formula & space group & theory & remark & magnetic moment per atom [μB/atom] \\
\hline
Cs2MgCl4 & Pnma & r²SCAN+rVV10 & - & 0.00 \\
cubic La₁₂Pd₂₄Zn₈Ga & Pm3̄m, No. 221 & r2SCAN & - & 0.00 \\
CdSnS2 & Pnma & r2SCAN & - & 0.00 \\
tetragonal Ba₂SrLaRu₂Ta₂O₁₂ & P4₂/nnm, No. 134 & r2SCAN & the magnetic order is undecided & 0.05 \\